| crystal | case | functional | remark | result |
|---|---|---|---|---|
| Ge-doped monoclinic Hf0.5Zr0.5O2 (P21/c) with 6.25% of cation sites substituted | stress-free, one quasi-random Hf15Zr15Ge2O64 cell | DFT-HSE06 | - | tr(ε^S)/3 (static, relative) 18.5; smallest principal component of the clamped static dielectric tensor 16.1; intermediate principal static κ at fixed strain 18.9; largest eigenvalue of the static dielectric tensor at fixed strain 20.6 |
| atomic carbon adsorbed as a layer on Si-terminated NiSi2(111) | 1.15 nm² cell | rev-vdW-DF2 | not checked against measurements; the surface itself rearranges | integral formation energy per adsorbate at 8.7 nm⁻², CH4(g)/H2(g) references 2.41 eV; integral formation energy per adsorbate at 9.5 nm⁻², CH4(g)/H2(g) references 2.42 eV; integral formation energy per adsorbate at 10.4 nm⁻², CH4(g)/H2(g) references 2.47 eV |
| Ti solute at the (11-22)[1-100] STGB in hcp Ru | substituting for Ru, 4.23 solute atoms per nm² | PBEsol + Landauer transport | the same calculation in r2SCAN missed its lab check on pure metals' clean boundaries; may not be converged | impurity-induced excess boundary resistance (resistance × area) 0.201 fΩ m²; RA 0.594 fΩ m²; average electron reflection coefficient 49.8 %; G/A (Landauer) 0.8390 ×10¹⁵ S/m² |
| Sn-doped m-Hf0.5Zr0.5O2 (space group P21/c), 6.25 cat.% Sn, with uncompensated O vacancies at 3.12% of O sites | stress-free, one quasi-random Hf15Zr15Sn2O62 cell | HSE06 on r2SCAN+rVV10 geometries | not checked against measurements | theoretical Eg (counting any defect levels) 3.84 eV |